First-principles data

With DFT (r2SCAN), we obtain for a Ga atom (bonded to 4 O; 3.53 Å from the defect) at an O vacancy holding two H (charge 0; as two H on metals; the missing O was bonded to 2 In and 1 Ga; nearest metals In at 2.0 Å, Ga at 2.0 Å, In at 2.9 Å, Ga at 3.6 Å and Ga at 3.9 Å) in amorphous InGaZnO$_{4}$ (remark: not checked against measurements; a learned potential made the glass; includes a lasting rearrangement of the glass; with the core hole its sign may differ) an initial-state Ga 1s core-level binding energy shift relative to the Ga average in the defect-free film of 0.06 eV and an initial-state ΔBE(Ga 1s) vs. the same atom without the defect of 0.51 eV. Calculations on a Ga atom (bonded to 4 O; 3.66 Å from the defect) at an O vacancy holding one H (charge -1; as H on metal; the missing O was bonded to 3 Ga; nearest metals Ga at 1.5 Å, Ga at 1.7 Å, Ga at 2.2 Å, Ga at 2.9 Å and Ga at 3.4 Å) in amorphous Ga$_{2}$O$_{3}$ with DFT (r2SCAN) (remark: not checked against measurements; a learned potential made the glass; metals trap two of the electrons, and in HSE06 such forms are almost never as stable as charge +1; includes a lasting rearrangement of the glass; without the cell's charged background, about 0.2 eV higher per unit of positive charge; with the core hole its sign may differ) yield an initial-state Ga 1s core-level binding energy shift relative to the Ga average in the defect-free film of 0.27 eV and an initial-state ΔBE(Ga 1s) vs. the same atom without the defect of -0.01 eV. With DFT (r2SCAN), we obtain for a Ga atom (bonded to 4 O; 3.79 Å from the defect) at an O vacancy holding two H (charge +2; as one H on metal and a hydroxyl; the missing O was bonded to 1 In and 2 Ga; nearest metals Ga at 1.8 Å, Ga at 1.9 Å, In at 2.4 Å, Ga at 3.4 Å and In at 3.8 Å) in amorphous indium gallium oxide with an atomic In:Ga ratio of 1:1 (remark: not checked against measurements; a learned potential made the glass; without the cell's charged background, about 0.2 eV higher per unit of positive charge; with the core hole its sign may differ) an initial-state Ga 1s core-level binding energy shift relative to the Ga average in the defect-free film of 0.12 eV and an initial-state ΔBE(Ga 1s) vs. the same atom without the defect of 0.08 eV. Calculations on a Ga atom (bonded to 4 O; 3.64 Å from the defect) at an O vacancy (charge 0; the missing O was bonded to 3 Ga; nearest metals Ga at 1.5 Å, Ga at 1.8 Å, Ga at 2.1 Å, Ga at 3.2 Å and Ga at 3.5 Å) in amorphous indium gallium oxide with an atomic In:Ga ratio of 1:5 with DFT (r2SCAN) (remark: not checked against measurements; a learned potential made the glass; with the core hole its sign may differ) yield an initial-state Ga 1s core-level binding energy shift relative to the Ga average in the defect-free film of -0.16 eV and an initial-state ΔBE(Ga 1s) vs. the same atom without the defect of -0.09 eV. With DFT (r2SCAN), we obtain for a Ga atom (bonded to 4 O; 3.73 Å from the defect) at interstitial H (charge +1; as a hydroxyl; nearest metals Zn at 2.4 Å, In at 2.4 Å, Zn at 2.5 Å, Zn at 2.7 Å and Zn at 2.7 Å) in a-In–Ga–Zn–O with cation ratio In:Ga:Zn = 1:3:2 (remark: not checked against measurements; a learned potential made the glass; without the cell's charged background, about 0.2 eV higher per unit of positive charge; with the core hole its sign may differ) an initial-state Ga 1s core-level binding energy shift relative to the Ga average in the defect-free film of 0.45 eV and an initial-state ΔBE(Ga 1s) vs. the same atom without the defect of 0.24 eV. With DFT (r2SCAN), we obtain for a Ga atom (neighbours O at 1.79, 1.93, 1.99, 2.00 and 2.02 Å; nearest metal Ga at 2.92 Å) in a-In–Ga–Zn–O with cation ratio In:Ga:Zn = 4:2:3 (defect-free, quenched sample 4) (remark: not checked against measurements; a learned potential made the glass) an initial-state Ga 1s core-level binding energy shift relative to the Ga average in the defect-free film of -0.35 eV. Calculations on a Ga atom (bonded to 5 O; 3.66 Å from the defect) at an O vacancy (charge 0; the missing O was bonded to 1 In, 1 Ga and 2 Zn; nearest metals In at 1.5 Å, Ga at 1.8 Å, Zn at 1.8 Å, Zn at 2.8 Å and Ga at 3.7 Å) in a-In–Ga–Zn–O with cation ratio In:Ga:Zn = 2:1:1 with DFT (r2SCAN) (remark: not checked against measurements; a learned potential made the glass; with the core hole its sign may differ) yield an initial-state Ga 1s core-level binding energy shift relative to the Ga average in the defect-free film of -0.24 eV and an initial-state ΔBE(Ga 1s) vs. the same atom without the defect of 0.14 eV. With DFT (r2SCAN), we obtain for a Ga atom (with a share of the trapped electrons; neighbours O at 1.92, 1.97 and 1.98 Å; nearest metal Ga at 2.54 Å; 2.86 Å from the defect) at interstitial H (charge -1; as a hydroxyl; nearest metals Zn at 2.4 Å, Ga at 2.4 Å, Ga at 2.9 Å, Ga at 3.1 Å and Ga at 3.6 Å) in amorphous gallium zinc oxide with an atomic Ga:Zn ratio of 5:1 (remark: not checked against measurements; a learned potential made the glass; metals trap two of the electrons, and in HSE06 such forms are almost never as stable as charge +1; includes a lasting rearrangement of the glass; without the cell's charged background, about 0.2 eV higher per unit of positive charge; with the core hole its sign may differ) an initial-state Ga 1s core-level binding energy shift relative to the Ga average in the defect-free film of -0.44 eV and an initial-state ΔBE(Ga 1s) vs. the same atom without the defect of -0.15 eV.